Calculated properties

- WTe2, sheet: HSE06 electron affinity χ 3.24 eV